| compound | functional | remark | result |
|---|---|---|---|
| orthorhombic titanium monosilicide (110) grown on cubic copper tantalum sulfide (100) | r2SCAN+rVV10 | this method failed a lab check: work of separation | interfacial work of separation 1.09 J/m^2 |
| cubic rubidium auride (110) grown on hexagonal molybdenum diselenide (0001) | r2SCAN+rVV10 | - | interfacial work of separation 0.400 J/m^2; smallest cross-interface atomic separation 3.33 Å; interface dipole Δ -0.893 eV |
| Fddd Sc2Te3(001) on R-3 Ba2BiSbO6(11-20) | r2SCAN+rVV10 | - | interfacial work of separation 0.999 J/m^2; smallest cross-interface atomic separation 1.89 Å; interface dipole Δ 0.132 eV |
| fcc aluminum (110) grown on cubic sodium selenide (110), lattice match 3 | r2SCAN+rVV10 | this method failed a lab check: work of separation | interfacial work of separation 0.650 J/m^2 |
| hexagonal cobalt (0001) grown on cubic aluminum phosphide (111)B, lattice match 2 | r2SCAN+rVV10 | this method failed a lab check: work of separation | interfacial work of separation 3.01 J/m^2 |
| rhombohedral nickel bromide (0001) grown on cubic silicon (110), lattice match 2 | r2SCAN+rVV10 | - | interfacial work of separation 0.222 J/m^2; smallest cross-interface atomic separation 3.60 Å; interface dipole Δ 0.0263 eV |
| 4H-CdBr₂ (0001) grown on tetragonal copper indium diselenide (101) | r2SCAN+rVV10 | - | interfacial work of separation 0.167 J/m^2; smallest cross-interface atomic separation 3.47 Å; interface dipole Δ -0.0278 eV |
| R-3m Al4C3(0001) on P63/mmc MoSe2(0001) | r2SCAN+rVV10 | - | interfacial work of separation 0.582 J/m^2; smallest cross-interface atomic separation 2.83 Å; interface dipole Δ -0.233 eV |
| orthorhombic platinum dioxide (010) grown on orthorhombic yttrium borate (100) | r2SCAN+rVV10 | - | interfacial work of separation 1.41 J/m^2; smallest cross-interface atomic separation 2.07 Å; interface dipole Δ 2.48 eV |
| I4/mmm K2HgO2(001) on Pm-3m BaSnO3(100) | r2SCAN+rVV10 | - | interfacial work of separation 0.652 J/m^2; smallest cross-interface atomic separation 2.04 Å; interface dipole Δ -2.27 eV |
| monoclinic HgCdO₂ (010) grown on chalcopyrite-type CuPN₂ (110) | r2SCAN+rVV10 | - | interfacial work of separation 1.24 J/m^2; smallest cross-interface atomic separation 1.56 Å; interface dipole Δ -1.30 eV |
| tetragonal BST50 (100) [perovskite (110)] grown on orthorhombic bismuth indate (100) | r2SCAN+rVV10 | - | interfacial work of separation 2.32 J/m^2; smallest cross-interface atomic separation 1.89 Å; interface dipole Δ -0.327 eV |
| δ-NbN (100) grown on cubic barium oxide (100) | r2SCAN+rVV10 | this method failed a lab check: work of separation | interfacial work of separation 0.731 J/m^2 |
| monoclinic niobium pentoxide (100) grown on cubic zirconia (110) | r2SCAN+rVV10 | - | interfacial work of separation 1.81 J/m^2; smallest cross-interface atomic separation 1.92 Å; interface dipole Δ 2.28 eV |
| α-Ti₃AlC₂ (0001) grown on bcc tungsten (110) | r2SCAN+rVV10 | - | interfacial work of separation 4.91 J/m^2; smallest cross-interface atomic separation 2.62 Å; contact potential difference -0.264 eV |
| rhombohedral antimony telluride (0001) grown on tetragonal barium molybdate (101) | r2SCAN+rVV10 | - | interfacial work of separation 0.277 J/m^2; smallest cross-interface atomic separation 3.19 Å; interface dipole Δ 0.531 eV |